Compound; Case; Theory; Remark; Surface-normal KE of F (t = 65.42 fs) [eV]
clean amorphous InGaZnO4 after addition of HF at 6.0 nm⁻²; recoil ejection of F from the surface, kick along the outward normal to the F atom, which has 1 F-Zn and 1 F-In bonds to the surface and lies 0.38 Å below the highest atom, 1.16 nm² cell at 0 K, one trajectory after a recoil of 6.129 eV; r²SCAN molecular dynamics; "the fragment may still share charge with the slab where its flight was stopped; a learned potential made the glass"; 1.61